{"formula": "Zn3Pb", "sg": "Pm-3m", "xc": "DFT (PBE)", "remark": "doubtful: the cell and its end members may not have kept one structure", "mixing enthalpy (reference states: Pb and Zn, both in space group Fm-3m) [meV/atom]": 186.7}